We ran PBE on a (110)-oriented surface of Na₂CdPb in #216 (8.0 Å slab) and found that its average nearest-neighbor distance ⟨d_NN⟩ is 3.173 Å, its film thickness (nucleus to nucleus) is 7.526 Å and its smallest interatomic separation is 3.044 Å.
When Ge₂SSe in #6 is calculated with LDA, the mean atomic volume is 20 A^3/atom.
We ran SevenNet-l3i5 (machine-learned potential) on PtBiSb in R3 and found that its G_H is 16.85 GPa, its Hill-averaged Young's modulus is 47.57 GPa, its elastic stiffness constant C11 is 111.5 GPa, its elastic stiffness constant C12 is 78.42 GPa, its elastic stiffness constant C13 is 78.74 GPa and its elastic stiffness constant C33 is 113.1 GPa.
When a sheet of WS2 is calculated with HSE06, the calculated widest gap in the density of states around E_F is 2.554 eV and the calculated energy separation between the highest filled and lowest empty states is 2.554 eV.
We ran PET-OMat-S (machine-learned potential) on a (112̄0)-oriented surface of WC-type NbN (7.3 Å slab) and found that its γ_surf is 2.7 J/m².
We ran AM05 on TaMo4 in I4/m and found that its density of states within about 0.2 eV of the Fermi energy is 0.464 states/eV per atom.
When AgAl in #166 is calculated with PBE (remark: doubtful), the density of states within about 0.4 eV of the Fermi energy is 0.349 states/eV per atom.
When a (111)-oriented surface of alpha-Fe (8.1 Å slab) is calculated with PBE, the density of states within about 0.2 eV of the Fermi energy is 1.239 states/eV per atom, the spin polarisation in the vicinity of the Fermi level is 14.79 % and the maximum site-projected spin moment is 2.694 μB.